Computed values

Formula; Theory; Remark; ΔE of reaction with adsorbates at infinite separation [eV]
reaction CH2C(CH2)O* + O* → CH2C(CH)O* + OH* on the Cu(111) surface; optB88-vdW//rev-vdW-DF2; not checked against measurements; 0.55